Simulation summary

orthorhombic LuZn2 in Imma, (110) surface plane, film thickness 9.1 Å by r²SCAN+SOC (remark: doubtful: it includes the strain energy of another functional's geometry) → surface energy 1.58 J m-2
PdGeS3, Au_Pd in a sheet, 1 in every 4 substituted by HSE → computed highest occupied to lowest unoccupied eigenvalue gap 0.000 eV